Calculated properties

With HSE12s, we obtain for MgHg3Se4 in Pc (+2% uniaxial strain along [001]) a calculated minimum vertical band gap of 0.653 eV.
Calculations on Hf2PtNiGe2 in R3m (on the lattice of Ti2PtNiGe2) with mTASK yield a CBM effective mass of 0.70 m_e.
With GGA-PBEsol, we obtain for NiRh3Co4 in P4mm, No. 99 (under uniaxial strain of -0.75% in the [110] direction) a lattice parameter a of 2.585 Å, a c of 13.94 Å, a mass density of 10.75 g cm⁻³, an average nearest-neighbor distance of 2.491 Å, a minimum first-shell distance around Ni of 2.560 Å and a maximum first-shell bond length around nickel of 2.585 Å.
Calculations on CoPt4Cu3 in I4/mmm with r²SCAN yield a heat of formation of -0.16 eV/atom.
Calculations on CFN in I4mm, No. 107 with PET-MAD-S 1.6+D3(BJ) (machine-learned potential) yield a compression modulus of 8 GPa.
With r²SCAN, we obtain for nickel(II) antimonate in Cmmm, No. 65 a mass density of 6.525 g cm⁻³, an average nearest-neighbor distance of 1.960 Å, a lattice parameter a of 6.481 Å, a b-axis lattice constant of 6.669 Å, a c of 9.378 Å and an average nearest-neighbor distance at the 6-coordinate Sb site of 2.000 Å.
With MACE-MPA-0 (machine-learned potential), we obtain for Y2Pt3PdAl2 in P3m1, No. 156 (under uniaxial strain of -0.5% in the [0001] direction) an E(ε) − E(0) of 0.207 meV per atom and a uniaxial tensile stress (negative in compression) of -0.693 GPa.
Calculations on Hf4Ru5In in P4/mmm, No. 123 with MACE-MPA-0 (machine-learned potential) yield an elastic constant C44 of 83.37 GPa, a Hill-averaged Poisson ratio of 0.284, a longitudinal acoustic velocity (polycrystalline average) of 4.902 km/s, a S-wave velocity of the polycrystalline material of 2.692 km/s and a Debye temperature ΘD from the average sound velocity of 347.4 K.
Calculations on Ba2GeTe3 in P-3m1, No. 164 with mBEEF (remark: doubtful) yield a hole effective mass (harmonic mean over directions) of 1.637 m_e.
Calculations on Ta5Fe4Co in P4/mmm, No. 123 with GGA-PBEsol yield a mass density of 14.18 g cm⁻³, an average nearest-neighbor distance of 2.619 Å, a lattice parameter a of 3.033 Å, a c of 15.11 Å and an average nearest-neighbor distance at the 8-coordinate Fe site of 2.621 Å.
Calculations on LaScAl2O6 in P4/mmm, No. 123 (+0.75% shear, axes [100] and [001]) with DFT-LDA yield a hole effective mass (harmonic mean over directions) of 0.743 m_e.
Calculations on Ta8Pb in I4/mmm, No. 139 with HISS yield a calculated bandgap of 0.00 eV.
With HSE, we obtain for NaGaCl3Br in P1, No. 1 (using the AgGaCl3Br cell parameters) a calculated bandgap of 5.59 eV.
Calculations on Pb3TaTi2O9 in P-3m1, No. 164 with r²SCAN yield an average volume per atom of 12.7 Å^3/atom.
With Hartree-Fock, we obtain for CdHg3Zn3Te7 in R3m a calculated bandgap of 6.57 eV.
Calculations on Rb3AgNa2Li2Te4 in Fmm2, No. 42 with PET-OMat-S (machine-learned potential) yield a heat of formation of -0.83 eV/atom.